formula  functional  remark  result
Ir(110) (Fm-3m)/Ti(10-11) (P6_3/mmc) interface  r2SCAN+rVV10  -  interfacial work of separation 6.77 J/m^2; shortest interfacial contact distance 2.39 Å; work function difference (film minus the substrate) 0.983 eV
Pm-3n Nb3Sn(111) on P-3m1 Tm2O2S(0001)  r2SCAN+rVV10  this method failed a lab check: work of separation  interfacial work of separation 1.82 J/m^2
Pnma Ca2Sn(100) on Pcca BiGaO3(100)  r2SCAN+rVV10  -  interfacial work of separation 1.63 J/m^2; shortest interfacial contact distance 2.17 Å; interfacial dipole -0.485 eV
Al(111) (Fm-3m)/ThNi2(0001) (P6/mmm) interface, fit 4  r2SCAN+rVV10  -  interfacial work of separation 4.29 J/m^2; shortest interfacial contact distance 2.29 Å; work function difference (film minus the substrate) -0.745 eV
BeSe(110) (F-43m)/TiO2(101) (I4_1/amd) interface  r2SCAN+rVV10  -  interfacial work of separation 1.29 J/m^2; shortest interfacial contact distance 1.59 Å; interfacial dipole 0.727 eV
MnPt(101) (P4/mmm)/BaGeO3(001) (P2_12_12_1) interface  r2SCAN+rVV10  this method failed a lab check: work of separation  interfacial work of separation 1.06 J/m^2
CsAgO(101) (I4/m)/SrCaGe(101) (Pnma) interface  r2SCAN+rVV10  -  interfacial work of separation 0.649 J/m^2; shortest interfacial contact distance 2.32 Å; interfacial dipole -2.02 eV
WC(10-11) (P-6m2)/Pd3S(111) (Cmcm) interface  r2SCAN+rVV10  -  interfacial work of separation 4.11 J/m^2; shortest interfacial contact distance 2.05 Å; work function difference (film minus the substrate) -0.552 eV
Immm Na2PtO2(011) on Fd-3m Si(110), fit 2  r2SCAN+rVV10  -  interfacial work of separation 1.10 J/m^2; shortest interfacial contact distance 1.77 Å; interfacial dipole -3.51 eV
Zn(0001) (P6_3/mmc)/TiN(100) (Fm-3m) interface  r2SCAN+rVV10  -  interfacial work of separation 1.07 J/m^2; shortest interfacial contact distance 2.17 Å; work function difference (film minus the substrate) 1.44 eV
PrCd(100) (Pm-3m)/CdCl2(0001) (R-3m) interface  r2SCAN+rVV10  this method failed a lab check: work of separation  interfacial work of separation 1.60 J/m^2
GaSb(110) (F-43m)/BaSnO3(110) (Pm-3m) interface, fit 2  r2SCAN+rVV10  -  interfacial work of separation 1.32 J/m^2; shortest interfacial contact distance 1.92 Å; interfacial dipole 0.0553 eV
W(100) (Pm-3n)/Zr3GeO8(001) (I-42m) interface  r2SCAN+rVV10  this method failed a lab check: work of separation  interfacial work of separation 2.88 J/m^2
BAs(110) (F-43m)/LaLuO3(100) (Pnma) interface  r2SCAN+rVV10  -  interfacial work of separation 1.78 J/m^2; shortest interfacial contact distance 1.44 Å; interfacial dipole 2.43 eV
TaN(100) (Fm-3m)/Cu(111) (Fm-3m) interface  r2SCAN+rVV10  -  interfacial work of separation 2.27 J/m^2; shortest interfacial contact distance 2.56 Å; work function difference (film minus the substrate) -1.81 eV
Fm-3m NaI(100) on F-43m CdTe(110)  r2SCAN+rVV10  -  interfacial work of separation 0.255 J/m^2; shortest interfacial contact distance 3.17 Å; interfacial dipole -0.579 eV
YPd3(110) (Pm-3m)/CaMg2Bi2(0001) (P-3m1) interface  r2SCAN+rVV10  this method failed a lab check: work of separation  interfacial work of separation 2.31 J/m^2
Cu3Sn(021) (Pmmn)/Na3OCl(100) (Pm-3m) interface  r2SCAN+rVV10  this method failed a lab check: work of separation  interfacial work of separation 1.08 J/m^2
P63/mmc Sr(0001) on I4/mcm Nb5Si3(100)  r2SCAN+rVV10  -  interfacial work of separation 2.01 J/m^2; shortest interfacial contact distance 3.04 Å; work function difference (film minus the substrate) -1.49 eV
Fm-3m SrS(100) on P-4m2 Ga2AsP(100) [zincblende (110)]  r2SCAN+rVV10  -  interfacial work of separation 0.410 J/m^2; shortest interfacial contact distance 2.41 Å; interfacial dipole -1.59 eV
YSe(100) (Fm-3m)/TaIr3(100) (Pm-3m) interface  r2SCAN+rVV10  -  interfacial work of separation 3.33 J/m^2; shortest interfacial contact distance 2.95 Å; work function difference (film minus the substrate) -1.90 eV
P63/mmc Ti3AlC2(0001) on C2/m CuAl(10-1)  r2SCAN+rVV10  -  interfacial work of separation 3.63 J/m^2; shortest interfacial contact distance 2.52 Å; work function difference (film minus the substrate) 0.325 eV
Sr2GeSe4(010) (Ama2)/ScNbO4(110) (P2/c) interface  r2SCAN+rVV10  -  interfacial work of separation 0.673 J/m^2; shortest interfacial contact distance 2.41 Å; interfacial dipole -0.120 eV
Fd-3m Gd2Sn2O7(110) on Fddd Sc2S3(001)  r2SCAN+rVV10  -  interfacial work of separation 0.899 J/m^2; shortest interfacial contact distance 2.04 Å; interfacial dipole -0.941 eV